With r2SCAN on r2SCAN+rVV10 geometries, we obtain for reacted MoOCl4 (split into Cl2Mo (on W), O (on W) and 2 × Cl (on W)) on bare W(110) slab (coverage 0.88 per nm²) (remark: other products may be lower) a work function with the adsorbate of 4.60 eV. Calculations on reacted WF6 (split into F5W (on Co and Si) and F (on Si)) on bare CoSi2(111), ending in a Si-Co-Si trilayer (coverage 0.91 per nm²) with r2SCAN on r2SCAN+rVV10 geometries (remark: other products may be lower) yield a work function with the adsorbate of 5.35 eV. With r2SCAN on r2SCAN+rVV10 geometries, we obtain for intact adsorbed RuO4 on bare (001) surface of C54-TiSi2 (coverage 0.64 per nm²) (remark: the thin slab distorts; the surface is metastable, as it has a lower form; partly dissociated, with a bond stretched by over 18%; at best metastable, as a reacted form is lower; a bond of the surface opens) a work function with the adsorbate of 4.46 eV. With r2SCAN on r2SCAN+rVV10 geometries, we obtain for intact adsorbed C2H4 on Ru(0001) with one hcp-bound O atom per four top-layer Ru atoms (2×2 periodicity) (coverage 0.99 per nm²) a work function with the adsorbate of 4.82 eV. With r2SCAN on r2SCAN+rVV10 geometries, we obtain for intact adsorbed Sn(NMe2)4 on Ir(111)-(2×2)-O (θ = 1/4, fcc sites) (coverage 0.98 per nm²) (remark: partly dissociated, with a bond stretched by over 18%) a work function with the adsorbate of 4.38 eV. Calculations on intact adsorbed 1,3-dimethylimidazol-2-ylidene on Mo(110)-(2×1) with 0.5 ML of O in threefold hollow sites (coverage 0.89 per nm²) with r2SCAN on r2SCAN+rVV10 geometries yield a work function with the adsorbate of 3.42 eV. With r2SCAN on r2SCAN+rVV10 geometries, we obtain for intact adsorbed W(CO)6 on bare RuAl(110) surface (coverage 1.00 per nm²) (remark: at best metastable, as a reacted form is lower) a work function with the adsorbate of 5.37 eV. With r2SCAN on r2SCAN+rVV10 geometries, we obtain for reacted SiH3(NMe2) (split into C2H6NSi (on Rh) and 3 × H (on Rh)) on bare Rh(111) slab (coverage 1.01 per nm²) (remark: other products may be lower) a work function with the adsorbate of 4.25 eV.